When a silicon dopant on a germanium site (next to 1 Ge, 3 Pd and 5 Zr) in Zr2PdGe2 [C2/m] (1 in 12) is calculated with r2SCAN meta-GGA, the substitution energy E_sub is -0.4 eV.

We ran PET-OMat-S (machine-learned potential) on the (11-20) surface of MgSc2Se [R-3m] (3.6 Å film) and found that its surface energy is 0.9 J/m².

When NbS2 [P-6m2] is calculated with r²SCAN+rVV10, the DOS near EF (about ±0.4 eV) is 0.699 states/eV per atom.

We ran MACE-MPA-0 (machine-learned potential) on MoW2FeS4 [P-1] and found that its isotropic shear modulus μ (Hill approximation) is 42.69 GPa, its E_Hill is 111.0 GPa, its ω_max(Γ) of the simulation cell is 371.4 cm⁻¹, its excess enthalpy over a mechanical mixture of P-1 Mo3FeS4 and P-1 W3FeS4 is -1.035 meV atom⁻¹, its VRH Poisson's ratio is 0.300 and its polycrystalline longitudinal sound velocity is 4.333 km/s.

When Sb substituting for As (site 4 of 5) in Ga5AlPAs5 [Cm] (1 in 20) is calculated with r2SCAN meta-GGA, the unit cell dimension a is 17.42 angstrom, the cell length b is 3.997 angstrom, the cell length c is 7.995 angstrom, the mean dopant–neighbour distance over the 4 closest atoms is 2.584 angstrom and the per-atom volume change ΔV/V0 is 1.039 %.

We ran DFT (PBEsol) on a (10-10)-oriented surface of Sc3RhNi2Sn3 [P-62m] (18.8 Å film) and found that its DOS near EF (about ±0.2 eV) is 0.535 states/eV per atom.

We ran DD-RSH-CAM on SnPt4S10 [C2/m] and found that its theoretical largest eigenvalue gap in the neighborhood of the Fermi level is 1.506 eV and its theoretical HOMO-LUMO energy gap ΔEHL is 1.506 eV.

We ran mBEEF on the (10-10) surface of Ta6Mo [R-3] (10.5 Å film) (remark: doubtful: it includes the strain energy of another functional's geometry) and found that its surface energy is 2.7 J/m².

When a (0001)-oriented surface of InCrO3 [R-3] (9.4 Å film) is calculated with HSE06 hybrid DFT, the E_vac − E_CBM is 2.8 eV.

When a potassium dopant on a hafnium site (13-fold site) in Hf3Te2 [I4/mmm] (1 in 15) is calculated with DFT-LDA (remark: doubtful: it includes the strain energy of another functional's geometry), the substitution energy E_sub is 2.5 eV.

We ran SG4 on an indium dopant on a tin site in TiSn2PtS8 [P-3m1] (1 in 6) (remark: doubtful: it includes the strain energy of another functional's geometry) and found that its substitution energy E_sub is 0.8 eV.

We ran DFT-LDA on Ti4SiN2 [Cmcm] and found that its V/N is 12 Å³/atom.